- BaVF6 in R-3m: PBEsol+SOC maximum spin magnetic moment on a single atom 0.947 Bohr magnetons, maximum on-site orbital magnetic moment (absolute value) 0.085 Bohr magnetons